Calculated properties

monoclinic Ba₂NdFeO₅ (P2₁/m) was studied in r²SCAN+U (remark: 4f moments left out), where its net magnetic moment μ equals 0.00 μ_B/atom.

Within r2SCAN, hexagonal CsAu₃Te₂ (P6₃/mmc) is found to have a net magnetic moment μ of 0.00 μ_B/atom.

Within HSE06, monoclinic La₂AsO₂ (C2/m) is found to have a net magnetic moment μ of 0.00 μ_B/atom.

Within r2SCAN, tetragonal TaMo₂Si₆ (I4/mmm) is found to have a net magnetic moment μ of 0.00 μ_B/atom.

Within r²SCAN+D4, monoclinic Zr₃Rh₂IrBi₃ (Cc) is found to have a net magnetic moment μ of 0.00 μ_B/atom.

Within r²SCAN+U+rVV10, trigonal Cs₂NbVBr₆ (P-3m1) is found to have a net magnetic moment μ of 0.00 μ_B/atom.

Within PBE, CsCuTe (Cmcm) is found to have a net magnetic moment μ of 0.00 μ_B/atom.

Within r2SCAN, tetragonal Si₃O₄F₄ (I4/mcm) is found to have a net magnetic moment μ of 0.00 μ_B/atom.